## bare amorphous HfO2, reaction Hf* + Hacac(g) → Hf(acac)* + H* (on O) at a top Hf atom (originally bonded to 5 O), 1.19 nm² cell
ωB97M-V//r2SCAN+rVV10 results
remark: not checked against measurements; one patch of a glass that a learned potential made
ligand-uptake reaction energy: -3.36 eV

## fluorinated β-Ga2O3 (010) surface with an F coverage of 11.6 nm⁻², reaction GaI* + F* + SiI4(g) → GaI2* + SiFI3(g) at a top Ga atom (originally bonded to 3 F and 2 O), in-plane supercell area: 1.37 nm2
r2SCAN+rVV10 results
remark: not checked against measurements; a state may be metastable; the surface is metastable, as it has a lower form
ligand-uptake reaction energy: -0.12 eV